* stannite Cu2CdGeSe4, Sb on the Ge site: r2SCAN with HSE06 band edges N_unpaired (q = +1) 0.00, N_unpaired (q = 0) 1
* AgCuIn2S4 in I-42m, Sn on the In site, defect formation energy minimized over growth conditions: r2SCAN with HSE06 band edges (remark: further charges may be stable) formation energy for E_F in the middle of the band gap 0.24 eV